Calculated properties

formula & symmetry & system & functional & remark & result \\
\hline
monoclinic ordered PtPdGe$_{0.5}$Si$_{1.5}$ & Pm & +4.5% shear strain between [100] and [010] & MACE-MPA-0 (machine-learned potential) & - & elastic strain energy 5.917 meV/atom; σ$_{shear}$ 2.721 GPa \\
orthorhombic FeCoNi$_2$B$_4$ & Pmm2 & +1.5% shear strain between [100] and [010] & PET-OMat-S (machine-learned potential) & - & elastic strain energy 0.812 meV/atom; σ$_{shear}$ 2.249 GPa \\
trigonal TeSe & P3$_2$21 & -1.6% biaxial strain in the (0001) plane & PBE+D3(BJ) & - & elastic strain energy 2.038 meV/atom; average in-plane stress (tensile positive) -0.720 GPa \\
Hf2CoPtSi4 & Pm & +4.5% biaxial strain in the (001) plane, other dimensions held & MACE-MPA-0 (machine-learned potential) & doubtful: it relaxed to a cell whose proportions differ from the given one's by over 8% & elastic strain energy 46.25 meV/atom; average in-plane stress (tensile positive) 9.462 GPa \\
tetragonal KLaSn$_2$O$_6$ & P4/mmm & +2.25% shear strain between [110] and [001] & DFT-PBEsol & - & elastic strain energy 1.513 meV/atom; σ$_{shear}$ 1.760 GPa \\
hexagonal ordered Sn$_{0.5}$Si$_{0.5}$C & P6$_3$mc & -1.6% biaxial strain in the (0001) plane & DFT-PBEsol & - & elastic strain energy 8.955 meV/atom; average in-plane stress (tensile positive) -7.012 GPa \\
tetragonal ordered ZrGe$_{0.5}$Si$_{0.5}$O$_4$ & I$\bar{4}$ & -2% uniaxial strain along [100] & PET-OMAD-S (machine-learned potential) & - & elastic strain energy 3.482 meV/atom; applied uniaxial stress (σ > 0 for tension) -5.558 GPa \\
monoclinic Pb$_3$Se$_2$Te & C2/c & -1.6% biaxial strain in the (100) plane & MACE-MPA-0 (machine-learned potential) & - & elastic strain energy 2.873 meV/atom; average in-plane stress (tensile positive) -0.905 GPa \\
trigonal Sn$_2$GeTe$_3$ & P$\bar{3}$m1 & +2% biaxial strain in the (0001) plane, other dimensions held & DFT-PBEsol & - & elastic strain energy 6.095 meV/atom; average in-plane stress (tensile positive) 1.706 GPa \\
Al3Ni2 & R-3m & +2% biaxial strain in the (11-20) plane & EAM (force field) & - & elastic strain energy 4.359 meV/atom; average in-plane stress (tensile positive) 2.360 GPa \\
tetragonal Sc$_2$AgCuCl$_8$ & P$\bar{4}$ & +1.5% biaxial strain in the (110) plane & SevenNet-l3i5 (machine-learned potential) & - & elastic strain energy 0.276 meV/atom; average in-plane stress (tensile positive) 0.107 GPa \\
monoclinic AlBN$_2$ & Cm & -0.5% biaxial strain in the (001) plane & DFT-PBE & - & elastic strain energy 0.792 meV/atom; average in-plane stress (tensile positive) -2.670 GPa \\
orthorhombic Li$_4$BaMgSi$_2$ & Pmm2 & -1.2% biaxial strain in the (100) plane & MACE-MPA-0 (machine-learned potential) & doubtful: it relaxed to a cell whose proportions differ from the given one's by over 8% & elastic strain energy 0.929 meV/atom; average in-plane stress (tensile positive) -0.613 GPa \\
rhombohedral ZrNbC$_2$ & R$\bar{3}$m & -1.5% uniaxial strain along [0001] & optB88-vdW & doubtful: it includes the strain energy of another functional's geometry & elastic strain energy 4.923 meV/atom \\
zincblende Si$_{0.5}$Ge$_{0.5}$ & - & -2.25% biaxial strain in the (001) plane, other dimensions held & WC & - & elastic strain energy 13.58 meV/atom; average in-plane stress (tensile positive) -4.783 GPa \\
CuPt-ordered InP$_{0.5}$As$_{0.5}$ & - & -1% uniaxial strain along [0001] & GFN1-xTB (tight binding) & - & elastic strain energy 0.599 meV/atom; applied uniaxial stress (σ > 0 for tension) -0.681 GPa \\
Hf3Zr2S10 & P-3m1 & +1.5% shear strain between [1-100] and [11-20] & PBE+D3(BJ) & - & elastic strain energy 0.875 meV/atom; σ$_{shear}$ 0.870 GPa \\
orthorhombic HfGeO$_4$ & Cmmm & +5.4% shear strain between [001] and [100] & DFT-r2SCAN & - & elastic strain energy 18.02 meV/atom; σ$_{shear}$ 9.818 GPa \\
CuPt-ordered GaP$_{0.5}$As$_{0.5}$ & - & +1% biaxial strain in the (0001) plane & SCAN & - & elastic strain energy 2.471 meV/atom; average in-plane stress (tensile positive) 1.831 GPa \\
monoclinic Mg$_{10}$GeBi & C2 & +2.4% biaxial strain in the (001) plane & AM05 & doubtful & elastic strain energy 4.822 meV/atom \\
orthorhombic ordered Hf$_{1.5}$Zr$_{0.5}$N & Amm2 & +1.5% biaxial strain in the (100) plane & SevenNet-l3i5 (machine-learned potential) & - & elastic strain energy 5.958 meV/atom; average in-plane stress (tensile positive) 3.973 GPa \\
monoclinic W$_3$GeSi$_5$ & Cm & +1.5% uniaxial strain along [010] & DFT (LDA) & - & elastic strain energy 4.271 meV/atom; applied uniaxial stress (σ > 0 for tension) 6.708 GPa \\
rhombohedral Eu$_2$OTe & R$\bar{3}$m & +0.8% uniaxial strain along [11-20] & MACE-MPA-0 (machine-learned potential) & - & elastic strain energy 0.158 meV/atom; applied uniaxial stress (σ > 0 for tension) 0.255 GPa \\
rhombohedral ordered In$_{0.5}$Ga$_{0.5}$Se & R3m & +2% biaxial strain in the (0001) plane & PET-MAD-S 1.6+D3(BJ) (machine-learned potential) & - & elastic strain energy 6.321 meV/atom; average in-plane stress (tensile positive) 1.786 GPa \\
orthorhombic SrPbHf$_2$O$_6$ & Pmm2 & +3% biaxial strain in the (001) plane, other dimensions held & MACE-MPA-0 (machine-learned potential) & - & elastic strain energy 27.31 meV/atom; average in-plane stress (tensile positive) 9.369 GPa \\
rhombohedral Li$_7$TaO$_6$ & R3 & -1.5% uniaxial strain along [0001] & DFT (LDA) & - & elastic strain energy 1.106 meV/atom; applied uniaxial stress (σ > 0 for tension) -2.403 GPa \\
MoTe$_2$ & - & isolated sheet, +4.8% uniaxial strain along a shortest lattice vector & Stillinger-Weber (force field) & - & elastic strain energy 20.05 meV/atom; uniaxial membrane stress (negative in compression) 3.548 N/m \\
Co2Ni2SiGe & Pm & +1.5% uniaxial strain along [001], other dimensions held & PET-OMat-S (machine-learned potential) & - & elastic strain energy 2.337 meV/atom; applied uniaxial stress (σ > 0 for tension) 4.312 GPa \\
rhombohedral Li$_2$SbNbO$_6$ & R$\bar{3}$ & +2% uniaxial strain along [11-20] & PW91 & doubtful: it includes the strain energy of another functional's geometry & elastic strain energy -0.066 meV/atom \\
tetragonal Ba$_2$ZrSnO$_6$ & P4/mmm & +2.4% biaxial strain in the (110) plane & rigid-ion Morse (force field) & - & elastic strain energy 16.59 meV/atom; average in-plane stress (tensile positive) 7.275 GPa \\
Al6Se5S & - & sheet, +1% biaxial strain in its plane & PET-OMAD-S (machine-learned potential) & - & elastic strain energy 1.599 meV/atom; mean normal membrane stress (tension positive) 0.840 N/m \\
ZnS & P63mc & +0.8% biaxial strain in the (11-20) plane & PET-OMAD-S (machine-learned potential) & - & elastic strain energy 1.023 meV/atom; average in-plane stress (tensile positive) 1.071 GPa \\